Simulation summary

LDA gives AsGaInSb (space group Pmm2) (remark: doubtful: it includes the strain energy of another functional's geometry) an E_mix (ref. Ga2AsSb and In2AsSb, both P-4m2) of 15.01 meV atom⁻¹.